Calculated properties

- FeNi3Ge4 (Pm, no. 6), (101) slab: DFT (PBEsol) specific surface energy 1.71 J m⁻²
- NbV5Au2 (P-4m2), (100) surface: r2SCAN meta-GGA specific surface energy 2.33 J m⁻²
- ZnV2OTe2 (I-4m2), (001) surface: r2SCAN+rVV10 specific surface energy 0.37 J m⁻²
- Mn5PdPt4 (P4/m), (312) surface: r2SCAN meta-GGA specific surface energy 2.00 J m⁻²